RPBE-D3//r²SCAN+rVV10 run on Si₂H₆ adsorption on clean Ia-3 Y₂O₃(111), adsorbed as the whole molecule, 0.52 per square nanometre (remark: not checked against measurements; at best metastable, as a reacted form is lower in r2SCAN+rVV10) finished: adsorption energy (negative if bound) = -0.97 eV
rev-vdW-DF2 run on SiH2Cl2 adsorbed on Si-terminated CoSi2(111) precovered with 2.7 Me-amd per nm², 1.49 nm² cell, Me-amd: N,N'-dimethylacetamidinate (remark: this method missed its lab check on clean surfaces; the layer has a lower arrangement that the search missed) finished: adsorption energy (negative if bound) = -0.76 eV
r²SCAN+rVV10//rev-vdW-DF2 run on SiBr₃N(CH₃)₂ bound to the Si-terminated (210) face of HfSi (unit cell with b < c < a) (remark: the same calculation in rev-vdW-DF2 missed its lab check) finished: adsorption energy (negative if bound) = -1.15 eV, formation energy (against CH4(g), NH3(g), SiH4(g), HBr(g) and H2(g)) = -2.00 eV
r²SCAN+rVV10 run on CH₂ on trimethylsilylated α-cristobalite SiO₂(101) (2.4 OSiMe3 and 2.4 OH per nm²), adsorbed as the whole molecule, 0.61 per square nanometre (remark: not checked against measurements; distant slab atoms move, so it may depend on the cell's size; one of several forms of this termination; at best metastable, as a reacted form is lower in r2SCAN+rVV10) finished: adsorption energy (negative if bound) = -0.25 eV
rev-vdW-DF2 run on CH₃* on Ru(101̄5) at a CH₃ precoverage of 7.4 nm⁻², A = 1.35 nm² (remark: this method missed its lab check on clean surfaces) finished: adsorption energy (negative if bound) = -1.70 eV, change in adsorption energy from the clean surface (positive if weaker) = 0.93 eV
rev-vdW-DF2 run on atomic Cl on Al–Co-terminated CoAl(110) in the presence of 6.6 preadsorbed Cl per nm², A = 0.91 nm² (remark: this method missed its lab check on clean surfaces) finished: adsorption energy (negative if bound) = -2.92 eV, change in adsorption energy from the clean surface (positive if weaker) = 0.90 eV
RPBE-D3//r²SCAN+rVV10 run on SiH(NMe2)3 adsorbed on hydroxylated rutile SnO2(110), with 4.7 terminal OH and 4.7 bridging OH per nm², adsorbed as the whole molecule, 0.78 per square nanometre (remark: not checked against measurements; depends on the slab's thickness; at best metastable, as a reacted form is lower in r2SCAN+rVV10) finished: adsorption energy (negative if bound) = -0.72 eV
rev-vdW-DF2 run on H₂O on Mo(110) in the presence of preadsorbed EtCp (2.3 ligands/nm²), A = 1.75 nm² (remark: this method missed its lab check on clean surfaces) finished: adsorption energy (negative if bound) = -0.31 eV
rev-vdW-DF2 run on Pt(111) with adsorbed Al(CH₃)F₂ (remark: this method missed its lab check; a bond is so stretched that an adsorbate may be little more than its pieces) finished: adsorption energy (negative if bound) = -1.76 eV, formation energy (against Al(s), CH4(g), HF(g) and H2(g)) = -3.81 eV
optB88-vdW//rev-vdW-DF2 run on Rh(acac)(cod) adsorbed on Rh(211) precovered with 5.6 CH3 per nm², 1.78 nm² cell, acac: acetylacetonate, cod: 1,5-cyclooctadiene (remark: the same calculation in rev-vdW-DF2 missed its lab check on clean surfaces) finished: adsorption energy (negative if bound) = -1.11 eV, change in adsorption energy from the clean surface (positive if weaker) = 2.34 eV
RPBE-D3//r²SCAN+rVV10 run on Hf(NEtMe)4 adsorbed on fluorinated β-Ga2O3(010), with 2.9 terminal F and 8.7 bridging F per nm², coverage 0.49 per nm², intact (remark: not checked against measurements; the surface is metastable, as it has a lower form; a bond of the surface opens) finished: adsorption energy (negative if bound) = -2.89 eV
r²SCAN+rVV10//rev-vdW-DF2 run on SiH3CH3 adsorbed on Si-terminated C54-TiSi2(111) precovered with 17.6 Ti per nm², 1.36 nm² cell (remark: the same calculation in rev-vdW-DF2 missed its lab check on clean surfaces; the program warned about an electronic state; an adsorbed state may be short-lived; it may split as it lands) finished: adsorption energy (negative if bound) = -2.35 eV